Calculated properties

decomposition of surface-bound CH2CHCCCHCHC to surface-bound CHCHCCCHCHC and hydrogen adatom on Ir(100) / optB88-vdW//rev-vdW-DF2 (remark: the same calculation in rev-vdW-DF2 missed its lab check) / reaction barrier measured from the adsorbed reactant: 0.41 eV
near-interface W_Hf in an a-HfO2/a-InGaZn4O7 stack, 0.6 Å deep in the a-HfO2 layer measured from interface 1, bonded to 5 O / HSE06 (remark: one site in one model; one charge is only metastable; this method missed its lab check) / defect level (+2/+1) above EV of a-InGaZn4O7: 2.92 eV / E_CBM(a-InGaZn4O7) − ε(+2/+1): -0.45 eV / defect level (+2/+1) above EV of a-HfO2: 2.64 eV / E_CBM(a-HfO2) − ε(+2/+1): 2.91 eV
a-InGaO (In:Ga = 3:1), O atom (neighbours Ga at 1.90 Å (which has 5 O), In at 2.12 Å (5 O), In at 2.18 Å (6 O)), quenched structure 8, no defects / HSE06 ΔSCF on r²SCAN geometries (remark: not checked against measurements; a learned potential made the glass) / O 1s chemical shift in binding energy, referenced to the average of all O sites in the defect-free film: -0.15 eV
Ni(acac)2 adsorbed on Al-terminated NiAl(100), acac: acetylacetonate / rev-vdW-DF2 / shortest Ni–Al bond length between adsorbate and surface: 2.28 Å / shortest bond from adsorbate Ni to surface Ni: 2.73 Å / shortest C–Al bond length between adsorbate and surface: 2.06 Å / shortest O–Al bond length between adsorbate and surface: 1.82 Å / d_max(C-C) within the adsorbate: 1.53 Å / longest carbon-oxygen bond length in the adsorbate: 1.51 Å
extra Sb atom in organosilicate glass (SiCOH) with one methyl group to three Si, charge state q = 0, arithmetic mean over cells / r2SCAN (remark: the glass is a bond-switching model) / Bader charge of Sb at the transition state of migration: 0.10 e / net spin moment at the migration saddle point: 1 μB / minimum Sb–neighbour separation at the saddle point of the migration path: 2.53 Å / host strain energy at the saddle point of the hop: 1.44 eV
rearranged form of bare monoclinic HfO2(001), then modified (O replaced by 2 F: 0.9 per nm²), recoil ejection of F from the surface, kick along the outward normal to the F atom, which has 2 F-Hf bonds to the surface and is outermost, 1.06 nm² cell at 0 K, one trajectory after a recoil of 8.717 eV / r²SCAN molecular dynamics (remark: the fragment may still share charge with the slab where its flight was stopped) / outward normal displacement of F at t = 5.85 fs: 0.54 Å / outward normal displacement of F at t = 12.29 fs: 1.07 Å / outward normal displacement of F at t = 18.37 fs: 1.51 Å / outward normal displacement of F at t = 26.67 fs: 2.04 Å / outward normal displacement of F at t = 36.1 fs: 2.56 Å / outward normal displacement of F at t = 46.57 fs: 3.08 Å
LaSi2 (space group I41/amd), interstitial O next to a vacancy of La / r2SCAN (remark: not checked against measurements; probably only metastable against splitting into two defects) / E_f − E_f,min for O sites, La-rich limit bounded by zero native defect formation energy: 2.71 eV / E_f − E_f,min for O sites, Si-rich limit bounded by zero native defect formation energy: 0.29 eV / formation energy above that of the most favorable O site, for chemical potentials at the middle of their allowed range: 1.45 eV
TiSi2 (titanium disilicide) (space group Fddd), randomly distributed Ag_Ti substitutional defects, 9% of Ti sites, equivalent to 2.9 per 100 total lattice sites / r²SCAN on PBEsol geometries / density of states at the Fermi level: 0.31 states/(eV atom)
monoclinic zirconium dioxide (space group P21/c), Tc dopant on a Zr site (Tc_{Zr}), charge 0, spin 3/2, about C1 symmetry, nucleus: O with 1 Tc at 1.97 Å and 2 Zr at 2.09 to 2.11 Å, 1.97 Å from the atom with the most spin / HSE06 / ¹⁷O isotropic hyperfine coupling constant: -1.19 MHz / uniaxial hyperfine constant b of the oxygen-17 nucleus (A∥ = a + 2b): 2.96 MHz / ¹⁷O CQ: -3.13 MHz / ηQ: 0.54 / net spin within the atom's Voronoi cell: 0.073 electrons / l = 1 component of the spin population in the atom's PAW sphere: 0.035 electrons
amorphous phase of In-Ga-Zn-O with 3:2:1 cation stoichiometry, O atom (bonded to 3 In and 1 Ga; 3.14 Å from the defect) at interstitial H (charge +1; as a hydroxyl; nearest metals Zn at 2.3 Å, In at 2.4 Å, In at 2.6 Å, In at 2.7 Å and In at 3.5 Å) / LAK on r²SCAN geometries (remark: such values missed their lab check; a learned potential made the glass) / C_Q(¹⁷O): -2.79 MHz
H2O2-driven aqueous oxidation of the Si-C bond of the cluster Si(OH)F2-CH2SiH3, modelling SiC or SiCO, reactants plus 3 explicit H2O, etchant conc. 1 M, multistep oxidative route / r²SCAN-D4/SMD//B3LYP-D4 (remark: this method missed its lab check) / effective activation Gibbs energy at 25 °C (maximum rise above the lowest preceding minimum, reactants included): 80.2 kJ/mol / log10 of the per-bond transition state theory rate in s⁻¹ at 25 °C in 1 M etchant: -1.3
clean Rh(111), surface Rh atom (bonded to 9 Rh, and to N of the adsorbate; 0.1 Å above the adsorbate-free surface's top heavy atom; one of 3 alike) beside the adsorbed product of the step NMe2* → NMe* + CH3* (earlier: NMe2 is adsorbed alone), coverage 1.01 × 10¹⁴ cm⁻² / r²SCAN+rVV10 (remark: the product may have lower forms) / minimum Rh–Rh bond length: 2.65 Å / d_max(Rh–Rh): 2.77 Å / Rh–N bond length to the adsorbate: 1.97 Å
S vacancy with added N near the interface of amorphous Al2O3 on monolayer MoS2, 1L-MoS2 side of interface 1, defect-interface separation 1.5 Å / HSE06+D3(BJ) (remark: one site in one model; shallow levels aren't counted) / stable charge state with the Fermi level at the VBM of monolayer MoS2: 1 e / net charge of the most stable defect state when the Fermi level is aligned with the CBM of the MoS2 monolayer: -1 e
arsenic-doped γ-InSe, R3m, with As substituting for 6.25% of the Se atoms (1.1×10²¹ /cm³), 3D bulk layered phase, charge-neutral ordered dopants, site bonded to 3 In, lower half of its layer along z, undoped r2SCAN+rVV10 cell, 3m dopant site, no spin-orbit / TASK on r²SCAN+rVV10 geometries (remark: not checked against measurements; another form is close in energy, and other methods may prefer it) / dopant-induced energy shift of the lowest-lying state split from the valence-band edge: -1.085 eV / SW of the lowest VBM sublevel: 7 % / doping-induced shift of the second-lowest VBM-derived level: 0.262 eV / VBM spectral weight (second split component from the bottom): 91 %
orthorhombic Hf0.5Zr0.5O2(100) on amorphous SiO2, Hf atom (bonded to 6 O at 2.10 to 2.20 Å; 2.1 Å from the defect's centre; 3.6 Å into the orthorhombic Hf0.5Zr0.5O2 from the interface) at an O vacancy (charge 0; 4.5 Å into the orthorhombic Hf0.5Zr0.5O2 from the interface) in a stack / r²SCAN ΔSCF on HSE06 geometries (remark: atoms' shifts narrowly missed their lab check; one small model of the interface; the alloy is an ordered stand-in; the frozen core made Hf's shifts 21% too large in test molecules) / EB(Hf 4f, with defect) − EB(Hf 4f, same atom without defect): -0.45 eV
amorphous Si3N4 surface with 4.3 F/nm² and 4.3 NH/nm², etch step (*N)2SiF2 + H(g) → (*N)SiF2• + *NH (H• breaking the Si-N back bond, from the N side; once the site has reacted with 1 HF), 1.16 nm² cell, site where one silicon atom initially has bonds of 1.58 and 1.58 Å to fluorine and 1.72 and 1.74 Å to nitrogen and loses the 1.74 Å bond / r²SCAN+rVV10 (remark: its edge-sharing tetrahedra may be unusually reactive; one patch of a glass that a learned potential made; one site of one small amorphous model; the surface is metastable, as it has a lower form) / μ⊥(products adsorbed) − μ⊥(initial surface) per cell, positive toward the vacuum: 0.05 e Å
Ti3SiC2 (titanium silicocarbide) (space group P63/mmc), vacancy-mediated Hf diffusion, substitutional on the Si site, paired with V_Si / PBEsol on r²SCAN geometries (remark: the same calculation in r2SCAN missed its lab check; diffusion in real samples may be far faster) / Q with thermal equilibrium vacancies (relative to bulk Si): 3.53 eV
amorphous In-Ga-Zn oxide (In:Ga:Zn = 5:1:6), O atom (bonded to 1 In and 3 Zn; 3.18 Å from the defect) at an O vacancy holding one H (charge +1; as H on metal; the missing O was bonded to 3 In and 1 Zn; nearest metals Zn at 2.0 Å, In at 2.3 Å, In at 2.4 Å, In at 2.8 Å and In at 2.8 Å) / LAK on r²SCAN geometries (remark: such values missed their lab check; a learned potential made the glass) / C_Q(¹⁷O): -2.61 MHz
InGaZnO4 (IGZO) (space group P2/m), N–N defect pair (N_{O}–N_{O}), Ga and Zn ordered in rows, charge -1, spin 1/2, on the O site with 2 Ga and 2 Zn at a mean 2.03 Å and the O site with 2 Ga and 2 Zn at a mean 2.03 Å, about C1 symmetry, nucleus: Ga with 4 O at 1.87 to 2.19 Å and 1 N at 1.91 Å, 1.91 Å from the atom with the most spin / HSE06 (remark: the isotropic part lacks core polarization) / isotropic hf interaction constant a of ⁶⁹Ga: -129 MHz / b(⁶⁹Ga) (axial hf term, A∥ = a + 2b): 1.70 MHz
HfO2:Y (Pca2₁, 12.5% cation-site substitution, 3.12% of O sites vacant for charge balance), film constrained in plane to the (111) net of the polar phase, biaxially strained by +2%, own lowest-energy orientation, alloy modeled by one Hf28Y4O62 SQS / HSE06 on r²SCAN+rVV10 geometries (remark: not checked against measurements) / energy referenced to the polar Pca21 film: 0.0 meV per formula unit
interstitial C atom close to the interface between Al2O3 and 4H-SiC(0001), 0.5 Å into the amorphous Al2O3 from interface 2, the C face, (000-1), of 4H-SiC against Al2O3, bonded to 1 C + 3 Si at charge +2, bonded to 2 Al + 1 C + 1 Si at charge -4 / r2SCAN (remark: one site in one model; shallow levels aren't counted; includes a wider rearrangement of the stack; involves a charge that breaks a bond of the interface's own; its depth differs with its charge) / stable charge state at the VBM of 4H-SiC: 2 e / thermodynamically stable charge state with the Fermi level at the 4H-SiC CBM: -3 e
amorphous In-Zn oxide (In:Zn = 1:2), 11 O atoms (those within 4 Å of the defect) at an O vacancy (charge +2; the missing O was bonded to 1 In and 3 Zn; nearest metals Zn at 2.3 Å, In at 2.4 Å, Zn at 2.8 Å, Zn at 2.9 Å and Zn at 3.0 Å) / r2SCAN (remark: not checked against measurements; a learned potential made the glass; without the cell's charged background, about 0.2 eV higher per unit of positive charge) / average initial-state O 1s core-level binding energy shift relative to the same atoms in the defect-free structure: 0.38 eV
gaseous SeMePh, name: methyl(phenyl)selenium / binary-encounter-Bethe (BEB) theory on Hartree-Fock orbitals with an ωB97M-V threshold (remark: not checked against measurements) / total EI cross section (8 eV): 0.0631 Å² / total EI cross section (10 eV): 0.777 Å² / total EI cross section (12 eV): 1.93 Å² / total EI cross section (15 eV): 4.06 Å² / total EI cross section (20 eV): 8.12 Å² / total EI cross section (30 eV): 14.0 Å²
ordered Hf0.5Zr0.5O2 (space group Pc), vacancy–Y defect pair (V_{O}–Y_{Hf}), polar orthorhombic phase, Hf and Zr in alternate (001) planes, charge -1, on the O site with 2 Hf at 2.12 to 2.24 Å and 2 Zr at 2.15 to 2.26 Å, atom: O with 1 Zr at 2.05 Å, 1 Hf at 2.07 Å and 1 Y at 2.17 Å, 2.2 Å from the defect / PBEsol ΔSCF on r²SCAN geometries (remark: such values missed their lab check) / O 1s binding energy shift with respect to the corresponding site in the pristine bulk: -0.41 eV / O 1s core-level shift with respect to the site-averaged pristine bulk value: -0.64 eV
formation of W(OH)BrF4 from WOF4 and HBr via gas-phase addition / PW6B95-D3(BJ)//ωB97X-D3(BJ) (remark: not checked against measurements) / ΔH‡ (298 K, singlet path, vs. separated reactants): 79.4 kJ/mol
bare GaP(110), etch step *PH2 + *PH → *P + PH3(g) (PH3 forming from PH2 and a neighbouring PH; once the site has reacted with 3 HCl), 1.25 nm² cell / transition-state theory on rev-vdW-DF2//r²SCAN+rVV10 (remark: not checked against measurements; the initial surface may have a lower form; the products lie above the transition state) / log10 of the first-order rate constant (s⁻¹) for crossing the reaction barrier at 25 °C: -12.9 / log10 of the first-order rate constant (s⁻¹) for crossing the reaction barrier at 250 °C: -1.3 / log10 of the first-order rate constant (s⁻¹) for crossing the reaction barrier at 600 °C: 4.9
a-MgAl2O4, reaction Mg-O + HF → Mg-F + H-O of one molecule with one Mg-O bond, one site picked for a low TS, d(Mg–O) = 2.01 Å, CN(attacked Mg) = 5 O, CN(leaving O) = 2 Al + 1 Mg, angles to the bond at O = 98°, 151° / r²SCAN+rVV10 (remark: a learned potential made the glass; other bonds change too) / zero-point contribution to the precursor-state energy (referenced to the gas-phase molecule and pristine glass): 0.05 eV
ZrCpCl3 adsorbed on Al-terminated D023-ZrAl3(110) / detailed balance with unit sticking on optB88-vdW//rev-vdW-DF2 (remark: the same calculation in rev-vdW-DF2 missed its lab check on binding energies) / log10 k_des (s⁻¹) at 200 °C: 1.5 / log10 k_des (s⁻¹) at 300 °C: 4.4 / log10 k_des (s⁻¹) at 400 °C: 6.4
the reaction CH2N(CH2)CH2CH2N* → CH2CH2N(CH2)CH2* + N* on Al-terminated Ni2Al3(10-11) / RPBE//rev-vdW-DF2 / reaction barrier measured from the adsorbed reactant: 1.29 eV
oxygen interstitial near the heterointerface of an amorphous HfO2 film on amorphous In2O3, 6.8 Å from interface 1 in a-In2O3, coordinated by 1 In and 2 O in the +2 charge state and by 4 In in the -2 charge state / HISS (remark: one site in one model; the defect moves or rebonds away from this site; its depth differs with its charge; the same calculation in HSE06 missed its lab check) / effective correlation energy U (negative for negative-U behavior), charge state +1: -0.69 eV
2×1-reconstructed Ge(001), otherwise Cl-terminated, reaction SnH4(g) → SnH3* + H* (dissociative adsorption) at the two atoms of one dimer (bare Ge and bare Ge), cell cross-section 2.56 nm² parallel to the surface / r²SCAN+rVV10 / TS distance between the Sn and Ge atoms that become bonded: 3.14 Å / TS distance between the H and Ge atoms that become bonded: 1.62 Å / d(Sn–H) at the TS (bond cleaved): 2.11 Å / lower bound on the TS imaginary frequency: 92 cm-1
clean GaN(10-10), ordered monolayer of the alcohol C18H38O (R-OH → RO* + H*, R = octadecyl, H* on a surface anion), Γ = 2.43 molecules nm⁻², 2/cell / rev-vdW-DF2 (remark: not checked against measurements) / SAM formation energy per molecule vs the unfunctionalized surface and gas-phase precursor (negative if exothermic): -3.75 eV / reaction energy per unit area relative to the uncoated surface and gas-phase molecules (negative = favorable): -9.1 eV/nm²